* the aqueous reaction HF + SiH3(OH) → SiH3F + H2O, undissociated molecules at 1 mol/L in pure water, no explicit solvent: DLPNO-CCSD(T)/CBS//B3LYP-D4 plus ωB97M-V/SMD solvation (remark: checked against only a few measurements; the continuum hydrates HF too weakly) reaction free energy at 25 °C -32.7 kJ mol⁻¹
* overall reaction TaI5(g) + (13/8) Si2H6(g) = TaSi2(s) + (5/4) SiI4(g) + (39/8) H2(g): rev-vdW-DF2 (remark: this method missed its lab check, putting depositions too far uphill) electronic energy of reaction -1.94 eV, reaction Gibbs energy at 200 °C with all gaseous species at partial pressures of 1 bar -3.71 eV, reaction Gibbs energy at 300 °C with all gaseous species at partial pressures of 1 bar -4.03 eV, reaction Gibbs energy at 400 °C with all gaseous species at partial pressures of 1 bar -4.37 eV
* reaction Ru(C2H5)Cp(CO)2* → Ru(C2H4)Cp(CO)2* + H* on Ru(0001) precovered with 7.5 H per nm², 1.59 nm² of surface per periodic cell: r2SCAN+rVV10//rev-vdW-DF2 (remark: the same calculation in rev-vdW-DF2 missed its lab check on clean surfaces' barriers) intrinsic activation energy of the surface step, from the adsorbed reactant 0.69 eV, transition-state level on the energy profile, with the gas-phase reactant as zero -2.38 eV, coverage-induced shift of the transition-state energy from its clean-surface value, both relative to the gas phase 0.21 eV
* gas-phase dissociative ionization e⁻ + CuCl(C2Me2) → CuCl + MeC≡CMe⁺ + 2 e⁻, C2Me2: 2-butyne: PBE0-D3(BJ)//ωB97X-D3(BJ) (remark: not checked against measurements) thermodynamic threshold (T = 0 K) 10.93 eV